Calculated properties

DFT (LDA) gives (Zn, Hf)-codoped Al0.75Sc0.25N in the rocksalt structure (4.17% and 4.17% of cation sites, respectively) (stress-free, one quasi-random Al32Sc12Hf2Zn2N48 cell) (remark: the same calculation in r2SCAN+rVV10 missed its lab check) an energy referenced to the wurtzite polymorph of 52.4 meV per formula unit.